- Ba4CaZr5O15 [P4/mmm]: r2SCAN meta-GGA formation enthalpy -3.56 eV atom⁻¹
- ordered Mg0.25Zn0.75S [P-43m], substitutional Sb impurity at the S site (Sb_S): the study of a defect (r²SCAN, against HSE06's band edges) defect formation energy for a midgap Fermi level, minimized over the allowed atomic chemical potentials 1.84 eV